Calculated properties

Task: estimate the HSE06 result for orthorhombic CsSbO(OH)4 [I222, no. 23].
Answer: εs 8

Q: What does HSE06 give for rhombohedral BaTiO3?
A: The εs is 35.
In the lab, BaTiO3 (R3m) shows a static permittivity of 500 (trigonal perovskite, 173 to 203 K, approximate, below 100 MHz).